SrSO4 (strontium sulphate) (P21/c, #14); r2SCAN with spin–orbit coupling; valence-band spin splitting 0.00 meV; k-linear spin-splitting coefficient of the valence band 0.00 eV Å; energy separation of the spin-split conduction bands 0.00 meV; spin-splitting coefficient α for conduction electrons 0.00 eV Å
CsBeScSe3 (Cmcm); r2SCAN with spin–orbit coupling; valence-band spin splitting 0.00 meV; k-linear spin-splitting coefficient of the valence band 0.00 eV Å; energy separation of the spin-split conduction bands 0.00 meV; spin-splitting coefficient α for conduction electrons 0.00 eV Å
Li3InF6 (P21/c); r2SCAN with spin–orbit coupling; valence-band spin splitting 0.00 meV; k-linear spin-splitting coefficient of the valence band 0.00 eV Å; energy separation of the spin-split conduction bands 0.00 meV; spin-splitting coefficient α for conduction electrons 0.00 eV Å
C14H18N2S6 (P-1, #2); r2SCAN with spin–orbit coupling; valence-band spin splitting 0.00 meV; k-linear spin-splitting coefficient of the valence band 0.00 eV Å; energy separation of the spin-split conduction bands 0.00 meV; spin-splitting coefficient α for conduction electrons 0.00 eV Å
C8H2O3Br2 (P-1, #2); r2SCAN with spin–orbit coupling; valence-band spin splitting 0.00 meV; k-linear spin-splitting coefficient of the valence band 0.00 eV Å; energy separation of the spin-split conduction bands 0.00 meV; spin-splitting coefficient α for conduction electrons 0.00 eV Å
NaS3Tl (Cm, #8); r2SCAN with spin–orbit coupling; valence-band spin splitting 13 meV; k-linear spin-splitting coefficient of the valence band 0.10 eV Å; energy separation of the spin-split conduction bands 230 meV
BFrNa2S3 (Pmmn, #59); r2SCAN with spin–orbit coupling; valence-band spin splitting 0.00 meV; k-linear spin-splitting coefficient of the valence band 0.00 eV Å; energy separation of the spin-split conduction bands 0.00 meV; spin-splitting coefficient α for conduction electrons 0.00 eV Å
Ba2Cd2As2O (P63/mmc); r2SCAN with spin–orbit coupling; valence-band spin splitting 0.00 meV; k-linear spin-splitting coefficient of the valence band 0.00 eV Å; energy separation of the spin-split conduction bands 0.00 meV; spin-splitting coefficient α for conduction electrons 0.00 eV Å
Mo3O12Rb2Zr (C2/c, #15); r2SCAN with spin–orbit coupling; valence-band spin splitting 0.00 meV; k-linear spin-splitting coefficient of the valence band 0.00 eV Å; energy separation of the spin-split conduction bands 0.00 meV; spin-splitting coefficient α for conduction electrons 0.00 eV Å
AgI (P63mc); r2SCAN with spin–orbit coupling; valence-band spin splitting 0.00 meV; energy separation of the spin-split conduction bands 0.00 meV
C5H12ClN (P21/c); r2SCAN with spin–orbit coupling; valence-band spin splitting 0.00 meV; k-linear spin-splitting coefficient of the valence band 0.00 eV Å; energy separation of the spin-split conduction bands 0.00 meV; spin-splitting coefficient α for conduction electrons 0.00 eV Å
BiBr6Cs2Na (Fm-3m, #225); r2SCAN with spin–orbit coupling; valence-band spin splitting 0.00 meV; k-linear spin-splitting coefficient of the valence band 0.00 eV Å; energy separation of the spin-split conduction bands 0.00 meV; spin-splitting coefficient α for conduction electrons 0.00 eV Å
CsTiSe3 (P-1); r2SCAN with spin–orbit coupling; valence-band spin splitting 0.00 meV; k-linear spin-splitting coefficient of the valence band 0.00 eV Å; energy separation of the spin-split conduction bands 0.00 meV; spin-splitting coefficient α for conduction electrons 0.00 eV Å
CdHgSe2 (Pmn21, #31); r2SCAN with spin–orbit coupling; valence-band spin splitting 0.00 meV; k-linear spin-splitting coefficient of the valence band 0.16 eV Å; energy separation of the spin-split conduction bands 9 meV; spin-splitting coefficient α for conduction electrons 1.1 eV Å
C2H5ClZn (Pbca, #61); r2SCAN with spin–orbit coupling; valence-band spin splitting 0.00 meV; k-linear spin-splitting coefficient of the valence band 0.00 eV Å; energy separation of the spin-split conduction bands 0.00 meV; spin-splitting coefficient α for conduction electrons 0.00 eV Å
As3Cd5ClO12 (P63/m, #176); r2SCAN with spin–orbit coupling; valence-band spin splitting 0.00 meV; k-linear spin-splitting coefficient of the valence band 0.00 eV Å; energy separation of the spin-split conduction bands 0.00 meV; spin-splitting coefficient α for conduction electrons 0.00 eV Å